First-principles data

GGA-PBE run on TiW5 (Cmmm) finished: V/N = 16 A^3/atom
GGA-PBE run on Mg2Cd2HgSe5 (P3m1, No. 156), +3% biaxial strain in the (11-20) plane finished: V/N = 30 A^3/atom